Computed values

When intermetallic Y₂AgAu in Fm3̄m, no. 225 is calculated with PET-OMAD-S (machine-learned potential), the polycrystalline shear wave velocity is 1.865 km/s and the Debye temperature from elastic constants is 220.3 K.
When Mn2ReFeB4 in Pm is calculated with PET-OMat-S (machine-learned potential), the polycrystalline shear wave velocity is 3.895 km/s and the Debye temperature from elastic constants is 624.6 K.
When RbKNa2SeS in Imm2 is calculated with PBEsol, the polycrystalline shear wave velocity is 2.047 km/s and the Debye temperature from elastic constants is 224.0 K.
We ran PBEsol on Al₂AsB₂P₃ in P3m1, no. 156 and found that its polycrystalline shear wave velocity is 4.708 km/s and its Debye temperature from elastic constants is 611.5 K.
We ran r2SCAN on the magnesium cadmium mercury selenide MgCdHgSe₃ in Cm, no. 8 and found that its polycrystalline shear wave velocity is 1.657 km/s and its Debye temperature from elastic constants is 182.6 K.
We ran PET-MAD-S 1.6 (machine-learned potential) on AcCs₂LaSSe₃ in Pm, no. 6 and found that its polycrystalline shear wave velocity is 1.979 km/s and its Debye temperature from elastic constants is 197.9 K.
We ran r2SCAN on BaMn2SbAs in I4mm (remark: not the ground state; doubtful: it relaxed to a cell whose proportions differ from the given one's by over 8%) and found that its polycrystalline shear wave velocity is 1.953 km/s and its Debye temperature from elastic constants is 217.4 K.
We ran PET-OMat-S (machine-learned potential) on Pt4AlGa3Ge4 in P-43m and found that its polycrystalline shear wave velocity is 1.456 km/s and its Debye temperature from elastic constants is 186.7 K.
When STe₃Zn₄ in Cm, no. 8 is calculated with PBEsol, the polycrystalline shear wave velocity is 2.172 km/s and the Debye temperature from elastic constants is 245.2 K.
When the strontium calcium zinc arsenide SrCaZnAs₂ in Cmc2₁, no. 36 is calculated with PBEsol, the polycrystalline shear wave velocity is 2.589 km/s and the Debye temperature from elastic constants is 295.0 K.
We ran r2SCAN on AlAsGaSb in P3m1, no. 156 and found that its polycrystalline shear wave velocity is 2.854 km/s and its Debye temperature from elastic constants is 319.0 K.
We ran SevenNet-0 (machine-learned potential) on Cu₃NbNi₃Ru₃Ta₂ in P1̄, no. 2 (remark: doubtful: it relaxed to a cell whose proportions differ from the given one's by over 8%) and found that its polycrystalline shear wave velocity is 1.567 km/s and its Debye temperature from elastic constants is 221.0 K.
When Al₃As₃GaSb in R3m, no. 160 is calculated with PBEsol, the polycrystalline shear wave velocity is 2.941 km/s and the Debye temperature from elastic constants is 336.3 K.
When intermetallic Fe₃InSn₂ in P6/mmm, no. 191 is calculated with PBEsol (remark: not the ground state), the polycrystalline shear wave velocity is 2.830 km/s and the Debye temperature from elastic constants is 363.3 K.
When BaBiO₆Sb in P312, no. 149 is calculated with PBEsol, the polycrystalline shear wave velocity is 2.366 km/s and the Debye temperature from elastic constants is 309.5 K.
When the indium aluminum sulfide InAlS₂ in Cc, no. 9 is calculated with PBEsol, the polycrystalline shear wave velocity is 2.349 km/s and the Debye temperature from elastic constants is 273.2 K.